Simulation summary

- SrNiCo2O6 (P-31m), temperature: 300: r2SCAN+U lattice thermal conductivity in its best direction at 300 K by the Boltzmann equation in r2SCAN 47.09 W/(m K), lattice thermal conductivity in r2SCAN at 300 K in the worst direction 9.16 W/(m K), ratio of the lattice thermal conductivity in r2SCAN at 300 K in the best direction to that in the worst 5.1, mean lattice thermal conductivity with one isotope of each element at 300 K by the Boltzmann equation in r2SCAN 35.52 W/(m K), mean width of the phonons, as a share of their frequency, at 300 K by the Boltzmann equation in r2SCAN 0.5 %, free path beyond which half of the heat is carried at 300 K by the Boltzmann equation in r2SCAN 37.7 nm